Simulation summary

Within RPBE//rev-vdW-DF2, the surface step Hf(NH)F3* + H* → Hf(NH)F2* + HF* on the Hf/N-terminated (100) face of HfN (remark: freeing the products takes more than this barrier; a much lower path may exist; no saddle, and the path may rise further; a reactant or product has no intact minimum) is found to have a forward barrier on the proposed reaction coordinate, measured from the reactants adsorbed apart from each other of 2.82 eV.
the reaction TaH3Cp2* + H* → TaH2Cp2* + H2* on N-terminated ε-TaN(10-11) was studied in rev-vdW-DF2 (remark: this method missed its lab check; an adsorbate's ring lies on the surface, and has nearly left its metal; the barrier may be far too high, as the path may not begin at the reactant's lowest pose; no saddle, and the path may rise further; a reactant or product has no intact minimum), where its forward barrier on the proposed reaction coordinate, measured from the reactants adsorbed apart from each other equals 2.93 eV.
Within optB88-vdW//rev-vdW-DF2, the MoNBr2(a) + H(a) → MoNBr(a) + HBr(a) step on a β-Mo2N(001) slab with both Mo and N in the terminating layer (remark: the same calculation in rev-vdW-DF2 missed its lab check; no saddle, and the path may rise further) is found to have a forward barrier on the proposed reaction coordinate, measured from the reactants adsorbed apart from each other of 2.43 eV.